Calculated properties

With r2SCAN-D4/SMD//B3LYP-D4, we obtain for the aqueous transformation of the reactants HF and Zn(OH)(OSn(OH)$_3$)(H$_2$O)$_2$ into the products Sn(OH)$_4$ and ZnF(OH)(H$_2$O)$_2$ (1 molar in pure water, molecules treated as undissociated, explicit solvent omitted) (remark: checked against only a few measurements; the continuum hydrates HF too weakly) a Gibbs free energy of reaction at 25 °C of -49.7 kJ/mol.